Crystal & Space group & Case & Theory & Remark & Result \\
\hline
Hf2Ta2V3C7 & R3m & Ti substituting for V (site 3 of 3), 11.1% Ti & PBEsol & - & electronic DOS in a window of about ±0.4 eV centered on the Fermi energy 0.365 states/eV per atom \\
AlPd$_6$Ba$_2$B & C2/m & neutral hydrogen at an interstitial site, 30-atom cell & r2SCAN & - & electronic DOS in a window of about ±0.4 eV centered on the Fermi energy 0.372 states/eV per atom \\
VTi$_2$Ta$_3$C$_6$ & P$\bar{1}$ & niobium at the tantalum position (site 2 of 2), 1 in 6 & HISS+SOC & - & electronic DOS in a window of about ±0.4 eV centered on the Fermi energy 0.263 states/eV per atom \\
L10 PtNi & - & cadmium at the platinum position, 6.25% Cd & MS-B86bl & doubtful: the cells may be in different spin or electronic states, so their differences needn't come from the stated change & electronic DOS in a window of about ±0.4 eV centered on the Fermi energy 0.945 states/eV per atom; spin polarisation in the vicinity of the Fermi level -38.36 %; total spin magnetic moment of the cell 18.7 μB; maximum spin magnetic moment on a single atom 0.914 μB \\
CuRh$_2$Ge & Fm$\bar{3}$m & - & HSE06 & - & electronic DOS in a window of about ±0.4 eV centered on the Fermi energy 0.266 states/eV per atom \\
YPdAu4 & R3m & - & MS0 & - & electronic DOS in a window of about ±0.4 eV centered on the Fermi energy 0.416 states/eV per atom \\
Fe$_5$O$_8$ & C2/m & - & PBEsol & - & electronic DOS in a window of about ±0.4 eV centered on the Fermi energy 0.652 states/eV per atom; spin polarisation in the vicinity of the Fermi level -71.48 %; maximum spin magnetic moment on a single atom 3.547 μB \\
Sc2FeAl4Si2 & I4/mmm & neutral Al vacancy, 36-atom cell & r²SCAN+rVV10 & - & electronic DOS in a window of about ±0.4 eV centered on the Fermi energy 0.420 states/eV per atom \\
La12Sc6CoPt11 & Amm2 & - & PBEsol & - & electronic DOS in a window of about ±0.4 eV centered on the Fermi energy 1.004 states/eV per atom \\
Mo$_2$C & Pnnm & - & HSE06 & doubtful: the average over energy may be far from the value at the Fermi level itself, and can even change the other way & electronic DOS in a window of about ±0.4 eV centered on the Fermi energy 0.476 states/eV per atom \\
Ir$_3$S$_8$ & R$\bar{3}$ & selenium at the sulfur position (4-fold site), 1 in 24 & r²SCAN+SOC & - & electronic DOS in a window of about ±0.4 eV centered on the Fermi energy 0.243 states/eV per atom \\
SnAl$_3$Ga$_2$Ba$_5$ & P$\bar{6}$m2 & neutral antisite gallium on the tin sublattice, 44-atom cell & r2SCAN & doubtful & electronic DOS in a window of about ±0.4 eV centered on the Fermi energy 0.439 states/eV per atom \\
CdZnPtPd$_3$ & I4/mmm & - & r²SCAN+SOC & - & electronic DOS in a window of about ±0.4 eV centered on the Fermi energy 0.602 states/eV per atom \\
beta-TcCl$_3$ & - & neutral chlorine interstitial, 32-atom cell & r²SCAN+rVV10 & - & electronic DOS in a window of about ±0.4 eV centered on the Fermi energy 0.586 states/eV per atom \\
Ga$_5$RhLa & P4/mmm & - & MS-B86bl & - & electronic DOS in a window of about ±0.4 eV centered on the Fermi energy 0.336 states/eV per atom \\
CrMo$_7$ & R$\bar{3}$m & - & r²SCAN+rVV10 & - & electronic DOS in a window of about ±0.4 eV centered on the Fermi energy 0.667 states/eV per atom \\
Pt$_4$TaY$_2$Ge$_3$ & C222 & - & vdW-DF-cx & - & electronic DOS in a window of about ±0.4 eV centered on the Fermi energy 0.576 states/eV per atom \\
Ta3Ni & Pm-3n & Fe substituting for Ni, 1 in 8 & optPBE-vdW & - & electronic DOS in a window of about ±0.4 eV centered on the Fermi energy 0.952 states/eV per atom \\
Zr4Co7Ge6 & Im-3m & Al substituting for Co (6-fold site), 1 in 14 & HISS & - & electronic DOS in a window of about ±0.4 eV centered on the Fermi energy 0.499 states/eV per atom \\
AuPdPtMg & Pmmm & lead at the magnesium position, 1 in 8 & PBEsol & - & electronic DOS in a window of about ±0.4 eV centered on the Fermi energy 0.525 states/eV per atom \\
RuMoNb$_2$ & P4/mmm & neutral antisite ruthenium on the molybdenum sublattice, 32-atom cell & r2SCAN & - & electronic DOS in a window of about ±0.4 eV centered on the Fermi energy 0.567 states/eV per atom \\
Ni$_4$ZrHf & F$\bar{4}$3m & neutral antisite nickel on the zirconium sublattice, 24-atom cell & MS-B86bl & - & electronic DOS in a window of about ±0.4 eV centered on the Fermi energy 0.779 states/eV per atom \\
Ru$_2$BiScO$_6$ & R3 & - & PBEsol & doubtful: it relaxed to a cell whose proportions differ from the given one's by over 8% & electronic DOS in a window of about ±0.4 eV centered on the Fermi energy 0.656 states/eV per atom \\
MoP$_2$ & Cmc2$_1$ & arsenic at the molybdenum position, 8.33% As & N12 & - & electronic DOS in a window of about ±0.4 eV centered on the Fermi energy 0.230 states/eV per atom \\
RhSrAs & P6$_3$/mmc & yttrium at the strontium position, 1 in 8 & r2SCAN & - & electronic DOS in a window of about ±0.4 eV centered on the Fermi energy 0.736 states/eV per atom \\
Ta$_{10}$Ge$_5$Si & F222 & zirconium at the tantalum position (4-fold site), 1 in 20 & r2SCAN & - & electronic DOS in a window of about ±0.4 eV centered on the Fermi energy 0.318 states/eV per atom \\
Ga$_2$Ni$_5$Pt & I4/mmm & - & r2SCAN & - & electronic DOS in a window of about ±0.4 eV centered on the Fermi energy 0.626 states/eV per atom; spin polarisation in the vicinity of the Fermi level -52.74 %; maximum spin magnetic moment on a single atom 0.471 μB \\
Nb$_3$TaCa$_3$N$_8$ & R$\bar{3}$m & phosphorus at the nitrogen position (3-fold site), 12.5% P & HISS & - & electronic DOS in a window of about ±0.4 eV centered on the Fermi energy 0.176 states/eV per atom \\
SnPd$_4$Ca$_2$Si$_3$ & P$\bar{4}$m2 & germanium at the silicon position (5-fold site), 1 in 12 & LDA & - & electronic DOS in a window of about ±0.4 eV centered on the Fermi energy 0.475 states/eV per atom \\
MoNb$_2$Ta$_5$C$_8$ & C2/m & titanium at the tantalum position (site 1 of 4), 1 in 10 & HSE06 & - & electronic DOS in a window of about ±0.4 eV centered on the Fermi energy 0.271 states/eV per atom \\
Hf10In3Sb3 & P-62m & Zn substituting for In, 1 in 6 & optB88-vdW & - & electronic DOS in a window of about ±0.4 eV centered on the Fermi energy 0.616 states/eV per atom \\
Sn$_3$WS$_4$Se$_4$ & R3m & chlorine at the sulfur position (next to 3 Sn), 1 in 8 & TM & doubtful: the average over energy may be far from the value at the Fermi level itself, and can even change the other way & electronic DOS in a window of about ±0.4 eV centered on the Fermi energy 0.362 states/eV per atom \\